compound, symmetry, system, method, remark, result
tantalum niobium selenide (TaNbSe₅), No. 8, -, MACE-MPA-0 (machine-learned potential), doubtful: it relaxed to a cell whose proportions differ from the given one's by over 8%, Hill-averaged shear modulus GH 11.43 GPa; isotropic Young's modulus in the Voigt–Reuss–Hill (VRH) scheme 29.47 GPa
ordered Na₀.₂₅Rb₀.₇₅H, No. 47, uniaxial strain ∥ [010]: +1%, LDA, -, electron effective mass 0.45 m_0
AgCu₃Ni₂Sn₂ intermetallic, No. 38, -, MACE-MPA-0 (machine-learned potential), -, "Hill-averaged shear modulus GH 37.21 GPa; isotropic Young's modulus in the Voigt–Reuss–Hill (VRH) scheme 100.3 GPa; Hill-averaged Poisson ratio 0.348; longitudinal sound speed in the polycrystalline material 4.160 km/s; speed of sound (shear waves, polycrystal) 2.010 km/s; Debye temperature derived from elastic moduli 274.4 K"
W4Se5Te3, P3m1, -, LDA, doubtful: the gap is so narrow that the bands may be crossed or inverted, calculated minimum vertical band gap 0.553 eV